| Compound | System | Method | Remark | Result |
|---|---|---|---|---|
| low-cristobalite SiO₂(101) (single-silanol coverage: 4.9 nm⁻²) | band of the antisymmetric C-H stretch of CH3 bonded to Hf (2 modes per cell) at the reacting site after the step O-H* + Hf(MeCp)2Me(OMe) → O-Hf(MeCp)2Me* + MeOH, 1.6 nm² cell | r²SCAN+rVV10 | such values missed their lab check in r2SCAN+rVV10; the product may have lower forms | position of the band's lowest-lying mode in the harmonic approximation 3064 1/cm; ν̃_harm of the band's highest-wavenumber component 3082 1/cm; ν̃_harm (E ⊥ surface) 3082 1/cm; harmonic frequency ω as probed by a surface-parallel IR field 3067 1/cm |
| otherwise H-saturated Si(110) surface | band of the bend of SiH bonded to three Si (the higher in wavenumber of 2 such; 2 modes per cell) at the reacting site after the step Ge2H6(g) → GeH3* + GeH3* (at two bonded surface atoms (bare Si and bare Ge)), 1.3 nm² cell | r²SCAN+rVV10 | the product may have lower forms | position of the band's lowest-lying mode in the harmonic approximation 654 1/cm; ν̃_harm of the band's highest-wavenumber component 659 1/cm |